Computed values

Within DD-RSH-CAM, nickel on the yttrium site (Ni(Y)) in rhombohedral yttrium oxyfluoride (remark: this charge state isn't settled) is found to have a nearest-neighbour Ni–O distance, charge state +3 of 1.83 Å and a magnitude of the Ni displacement from its lattice site for defect charge +3 of 0.70 Å.